First-principles data

[r2SCAN+rVV10] otherwise H-covered Ge(110), reaction Si2Cl6(g) → Si2Cl5* + Cl* (dissociative adsorption) at two bonded surface atoms (bare Ge and bare Ge), 1.36 nm² cell (remark: this method missed its lab check on barriers): transition-state energy relative to the adsorbed state = 0.51 eV, apparent barrier referenced to separated reactants = 0.06 eV, activation energy for the back reaction = 1.51 eV, maximum uphill energy along the reaction pathway, from any state to any later one = 0.51 eV
[HSE06-D3(BJ)//r2SCAN+rVV10 with a ωB97M-V cluster correction] α-cristobalite SiO₂(101) slab terminated with Cl at an areal density of 4.9 nm⁻², etch step (*O)3SiCl + H2O(g) → (*O)2SiCl(OH) + *OH (H2O breaking the Si-O back bond), 1.63 nm² cell (remark: r2SCAN+rVV10 missed its lab check on barriers): intrinsic activation barrier (referenced to the adsorbed reactants) = 1.40 eV, ΔE‡ measured from the separated reactants = 1.21 eV, energy barrier for the reverse reaction = 1.23 eV, largest energy rise from any state to a later one on the reaction profile (overall barrier) = 1.40 eV
[RPBE//r2SCAN+rVV10] hydrogen-passivated Si(100)-2×1 surface with one H bonded to each dimer Si atom, reaction Si-H* + Si3H8 → Si-SiH2(SiH3)* + SiH4 (ligand exchange on a hydrogen-ended surface), 1.18 nm² cell (remark: not checked against measurements): transition-state energy above the adsorbed reactants = 2.32 eV, E(TS) − E(separated reactants) = 2.75 eV, E(TS) − E(adsorbed products) = 2.41 eV, overall energy barrier including desorption (largest rise from any state to a subsequent one) = 2.75 eV